First-principles data

Formula & Symmetry & System & Theory & Remark & Formation energy per atom [eV atom⁻¹] & experimental value \\
\hline
tetragonal ordered AlP0.25Sb0.75 & I-42m & - & r²SCAN & doubtful: it includes the strain energy of another functional's geometry & -0.4 & - \\
orthorhombic TiWAl3Sn & Fdd2 & - & GGA-PBEsol & - & 0.0 & - \\
Al2In2AsSb3 & Amm2 & - & LDA & - & -0.2 & - \\
cubic BeAlB & F-43m & - & PBE+D3(BJ) & doubtful: it includes the strain energy of another functional's geometry & 0.0 & - \\
monoclinic Ga4Al2SbPAs4 & C2 & - & GGA-PBEsol & - & -0.3 & - \\
GeSiO4 & P21/c & - & GGA-PBEsol & doubtful: it includes the strain energy of another functional's geometry & -2.2 & - \\
α-AgF2 & Pbca & - & rev-vdW-DF2 & - & -1.2 & formation enthalpy = -354 kJ/mol (298.15 K) \\
rhombohedral ZnGeN2 & R3m & - & GGA-PBE & - & 0.0 & - \\
LaCuCoGe2 & I-4m2 & - & PET-OMat-S (machine-learned potential) & - & -0.5 & - \\
orthorhombic Ca2SnO4 & Pbam & - & LDA & - & -2.9 & - \\
orthorhombic YSc4N5 & Immm & - & GGA-PBE & doubtful: it includes the strain energy of another functional's geometry & -1.8 & - \\
orthorhombic ordered Zr0.5Ti0.5NbB4 & Cmmm & - & PET-OMat-S (machine-learned potential) & - & -0.9 & - \\
rhombohedral ordered Ga0.5Al0.5Sb & R3m & - & PBE+D3(BJ) & doubtful: it includes the strain energy of another functional's geometry & -0.1 & - \\
triclinic ordered Ge0.5Sn0.25Si0.25O2 & P1 & - & GGA-PBEsol & - & -1.9 & - \\
rhombohedral Sc3In2GaN6 & R3 & - & GGA-PBEsol & - & -1.0 & - \\
orthorhombic ordered SnS1.5Se0.5 & Pmc21 & nanosheet, number of layers: 1 & revTPSS & doubtful: it includes the strain energy of another functional's geometry & -0.5 & - \\
rhombohedral LiCdO2 & R-3m & - & GGA-PBEsol & - & -1.1 & - \\
monoclinic Ti2Sn3S10 & C2/m & nanosheet, number of layers: 1 & vdW-DF-cx & doubtful: it includes the strain energy of another functional's geometry & -0.8 & - \\
orthorhombic ordered CeAlGe0.5Si0.5 & Imm2 & - & PET-OMat-S (machine-learned potential) & - & -0.6 & - \\
trigonal ordered Ge0.5SiSn0.5C & P3m1 & - & PBE+D3 & - & 0.5 & - \\
LaYSb2 & R-3m & - & MACE-MPA-0 (machine-learned potential) & - & -1.2 & - \\
trigonal ScInO3 & P-3m1 & - & r²SCAN & doubtful: it includes the strain energy of another functional's geometry & -2.7 & - \\
monoclinic AuCuO4F2 & C2 & - & PBE+D3 & doubtful: it includes the strain energy of another functional's geometry & -0.5 & - \\
Na2HgO2 & I4/mmm & - & vdW-DF-cx & doubtful: it includes the strain energy of another functional's geometry & -1.2 & - \\